compound; case; functional; remark; adsorption energy for molecular (undissociated) adsorption, negative if favorable [eV]
amorphous SiO2 surface bearing 4.1 OH groups per nm²; benzoic acid adsorbed, in-plane cell area 1.45 nm²; optB88-vdW//r2SCAN+rVV10; "not checked against measurements; one patch of a glass that a learned potential made; the slab has a lower form"; -1.63